Computed values

- (111)-oriented tetragonal Li2NiHfO4 surface (P4122): r2SCAN+U surface energy 1.2 J m⁻²
- (001)-oriented monoclinic AcTe3 surface (P21/m): r2SCAN+rVV10 surface energy 0.2 J m⁻²
- LiMgZnGaTe4 (I-4), (102) surface: r2SCAN+rVV10 surface energy 0.4 J m⁻²
- (13-3)-oriented monoclinic Mg2HgSe3 surface (Cc): r2SCAN+rVV10 surface energy 0.5 J m⁻²
- (100)-oriented tetragonal Mg7MoSn8Sb16 surface (P-4): r2SCAN+rVV10 (remark: may be polar) surface energy 0.6 J m⁻²
- BeF2 (P-1), (111) surface: r2SCAN+rVV10 surface energy 0.5 J m⁻²
- SrCa2N2 (C2/m), (100) surface: r²SCAN (remark: may be polar) surface energy 0.8 J m⁻²
- (001)-oriented beta-Mo2N surface: r²SCAN surface energy 2.0 J m⁻²
- (031)-oriented orthorhombic Li2Mg11Cd4Ge2Te18 surface (C222): r²SCAN surface energy 0.3 J m⁻²
- (100)-oriented tetragonal LaBiO2Te surface (I4mm): r2SCAN+rVV10 surface energy 1.0 J m⁻²
- (110)-oriented cubic ScAg3Hg4 surface (Im-3m): r²SCAN surface energy 0.6 J m⁻²
- (310)-oriented orthorhombic Ca2Cu2Zn surface (Immm): PBEsol surface energy 0.8 J m⁻²
- (10-11)-oriented hexagonal Zr3WC4 surface (P63/mmc): r²SCAN surface energy 2.7 J m⁻²
- (110)-oriented cubic MnAs2 surface (Pa-3): r²SCAN surface energy 0.8 J m⁻²
- (11-20)-oriented trigonal TiOs3Si2 surface (P-3m1): r²SCAN surface energy 2.4 J m⁻²
- Cu2O (C2/m), (100) surface: r2SCAN+U+rVV10 surface energy 0.8 J m⁻²
- (001)-oriented monoclinic FrCu7 surface (C2/m): r2SCAN+rVV10 surface energy 0.1 J m⁻²
- (210)-oriented orthorhombic CoPtP surface (Pnma), spin-unpolarized: r²SCAN surface energy 1.6 J m⁻²
- (110)-oriented wurtzite-stannite Cu2CdGeS4 surface: r²SCAN surface energy 0.3 J m⁻²
- (01-12)-oriented rhombohedral Ca3PtO6 surface (R-3): r²SCAN surface energy 1.0 J m⁻²
- K3Cu2Au11 (P21/m), (001) surface: r²SCAN surface energy 0.3 J m⁻²
- SbSeCl (P321), (10-13) surface: r2SCAN+D4 (remark: perhaps lowered by a distortion) surface energy 0.1 J m⁻²
- (10-11)-oriented rhombohedral NbMnCo3Si surface (R3m): r²SCAN surface energy 2.5 J m⁻²
- (102)-oriented tetragonal Cd3GeTe4 surface (I-42m): r2SCAN+rVV10 surface energy 0.2 J m⁻²
- (010)-oriented triclinic Na7Be8MnSiO4(AsO4)7 surface (P1): r²SCAN surface energy 0.7 J m⁻²
- (201)-oriented monoclinic Ba15EuSc16O40 surface (Pm): r²SCAN surface energy 0.8 J m⁻²
- (101)-oriented tetragonal Ba2FeTiO6 surface (I4/mmm): r²SCAN surface energy 1.1 J m⁻²
- (001)-oriented orthorhombic SrCu3O4 surface (Cmmm): r²SCAN (remark: may be polar) surface energy 0.9 J m⁻²
- (0001)-oriented rhombohedral Ba6AsH6I3 surface (R-3m): r²SCAN surface energy 0.4 J m⁻²
- (100)-oriented tetragonal PbSiO4 surface (I41/amd): r²SCAN surface energy 0.8 J m⁻²
- MoO3 (Cc), (110) surface: r²SCAN (remark: may be polar) surface energy 1.2 J m⁻²
- Ba4SrAs4 (Cmce), (100) surface: r²SCAN surface energy 0.6 J m⁻²